When Nb2Cd2O7 (C2/m, no. 12) is calculated with r2SCAN, the computed bandgap is 3.74 eV. When FeYI (P-3m1, no. 164) (lattice parameters set to YGaI values) is calculated with rev-vdW-DF2, the total magnetic moment per atom is 0.36 μB/atom. When C6H17BiN2O5 (P-1, no. 2) is calculated with HSE06+D3, the volume per atom is 8.8 A^3/atom. We ran GW (G0W0@HSE06) on InB3N2P2 (Pmm2, no. 25) (under biaxial strain of +3% in the (010) plane) and found that its optical absorption threshold at 10 per micron is 1.271 eV, its 589 nm reflectivity is 33.14 %, its refractive index n (λ = 589 nm) is 3.130, its extinction coefficient κ (λ = 589 nm) is 1.293, its refractive index n (λ = 193 nm) is 2.173 and its extinction coefficient κ (λ = 193 nm) is 0.724.